DFT results

* Ba2CaS3 (Immm): HSE06 cell volume per atom 30 Å³/atom
* LaIrCu (No. 12), neutral H interstitial defect (Hᵢ), 36-atom supercell: r2SCAN near-Fermi-level density of states (DOS, window half-width ≈ 0.4 eV) 0.486 states/eV per atom
* (10-10) NaSrBi surface (No. 189), 21.6 Å slab: PBEsol CBM depth below vacuum 2.7 eV
* Cu₂CdSiSSe₃ (No. 8): HLE16 (remark: doubtful) hole effective mass (harmonic mean over directions) 0.613 m₀